Formula  Symmetry  Functional  Remark  Result
LiInO₂  #194  LDA  -  lowest optical phonon at the zone centre (negative if imaginary) -129.1 cm⁻¹; mean electronic relative permittivity 3.687
Al₂SeS  #160  HSE06@PBE  -  calculated band gap 2.0 eV
Al₂NAs  #156  PET-OMAD-S (machine-learned potential)  -  bulk modulus 99 GPa
LiMgPdSn  F-43m  PET-OMat-S (machine-learned potential)  without LO-TO splitting  top optical phonon 332 cm-1